Calculations on the (101) surface of LaPtZn$_{3}$ in #63 (outermost layer Zn, subsurface LaPtZn) with r2SCAN yield a tensile surface stress averaged over directions of 0.6 N/m. Calculations on the (111) surface of PbFCl-type lanthanum fluorosulfide (outermost layer La, subsurface S) with r2SCAN yield a tensile surface stress averaged over directions of 0.9 N/m.